DFT results

According to r2SCAN, the (3 1 1) surface of cubic double perovskite Sr$_2$AlSbO$_6$ (top layer half a plane of Sb, then SrO$_3$) has a Δz of surface Sb (positive away from the slab center) of 0.27 angstrom.